DFT results

crystal	space group	system	theory	remark	result	experimental value
Pt9ZnIn2	P4/mmm, no. 123	Ag_In, 1 in 4	MS1	-	density of states N(E) averaged over approximately EF ± 0.4 eV 0.762 states/eV per atom	-
fergusonite LuNbO4	C2/c, no. 15	Ca_Lu, 1 in 4	MGGAC	-	net μ_spin per cell 0.988 μ_B; maximum spin magnetic moment on a single atom 0.066 μ_B	-
Ag3SiTe4	Pmn2_1, no. 31	-	PET-OMAD-S (machine-learned potential)	-	B0 47 GPa	-
layered perovskite NaLaTiO4 (100)	-	5.6 Å film	r²SCAN+D3(BJ)	-	EA 1.94 eV	-
AuNiSb	F-43m	-	SCAN+rVV10	-	density of states N(E) averaged over approximately EF ± 0.4 eV 0.542 states/eV per atom	-
LaRh2CoGa4	R-3m, no. 166	neutral V_Rh, 32-atom cell	HSE06 hybrid DFT	-	density of states N(E) averaged over approximately EF ± 0.4 eV 0.313 states/eV per atom	-
SbAs3Se6	Pmc21	-	HSE06+D3	-	calculated bandgap 1.00 eV	-
Ni2AuIn	I-4m2, no. 119	-	r2SCAN meta-GGA	-	density of states N(E) averaged over approximately EF ± 0.2 eV 0.564 states/eV per atom; average electron speed at the Fermi level 4.925 10⁵ m/s	-
Cs2PdH6	Fm-3m, no. 225	-	PET-MAD-S 1.6 (machine-learned potential)	-	isotropic aggregate VP 2.168 km s⁻¹; polycrystalline transverse sound velocity 1.016 km s⁻¹; Debye temperature derived from elastic moduli 125.3 K	-
Sc3SiTe2 (010)	C2/m, no. 12	18.0 Å film	HSE06 hybrid DFT	-	vacuum work function 3.65 eV	-
ordered CdS0.8Te0.2 (100)	I-4m2, no. 119	6.3 Å film	HSE12	-	calculated minimum direct energy gap 2.216 eV	CdS0.8Te0.2 (alloy, wurtzite, P63mc): optical gap 2.0 eV (film, direct allowed transition, optical transmission)
HgAlSCl (11-20)	P3m1, no. 156	5.4 Å film	HSE06 hybrid DFT	-	calculated minimum direct energy gap 3.632 eV	-
V3W3Mo2 (100)	Immm, no. 71	4.6 Å film	PET-OMAD-S (machine-learned potential)	-	E_surf 3.56 J m⁻²	-
Au8In	I4/mmm, no. 139	-	r²SCAN+rVV10+SOC	-	E_form -0.06 eV per atom	-
HfTiPt2Se6Te2	P1, no. 1	-	rVV10	doubtful: it relaxed to a cell whose proportions differ from the given one's by over 8%	density of states N(E) averaged over approximately EF ± 0.4 eV 0.313 states/eV per atom; ΔE_mix vs. Cm TiPtSe3Te and Cm HfPtSe3Te 2.766 meV/atom	-
CaPb (110)	P4/mmm, no. 123	20.1 Å film	SOGGA	doubtful: it includes the strain energy of another functional's geometry	E_surf 0.59 J m⁻²	-
LiMnAsO5	P-1, no. 2	neutral V_Li, 32-atom cell	mBEEF	doubtful	maximum spin magnetic moment on a single atom 2.687 μ_B	-
VCr2AlB4	Pmmm, no. 47	W_Cr, 1 in 8	optB86b-vdW	-	density of states N(E) averaged over approximately EF ± 0.4 eV 0.391 states/eV per atom	-
Mg2Cd3Se2Te3 (100)	I-4m2, no. 119	6.7 Å film	optPBE-vdW	-	EA 4.14 eV	-
SrTe3 (100)	P-42_1m, no. 113	3.9 Å film	DFT-LDA	-	EA 4.07 eV	-
ZrNiCuZn	F-43m, no. 216	Pt_Ni, 1 in 8	PBEsol+DMFT	-	largest local d moment surviving at long times in the paramagnet 0.110 μ_B; highest instantaneous on-site magnetic moment of the d electrons 1.002 μ_B	-
CaPtAuAl2	P4/nmm	neutral Ca-on-Au antisite, 30-atom cell, from the pure elements	r²SCAN+SOC	doubtful: it includes the strain energy of another functional's geometry	ΔEf 1.57 eV	-
Mg2RhAl4Ge2	C2/m, no. 12	Zn_Al, 1 in 16	HSE06 hybrid DFT	-	density of states N(E) averaged over approximately EF ± 0.4 eV 0.145 states/eV per atom	-
ZnCd3Se4	Amm2	-	B1WC	-	energy at which optical absorption first reaches 10 per micrometre 3.214 eV; n(193 nm) 2.195; k at 193 nm 1.408	-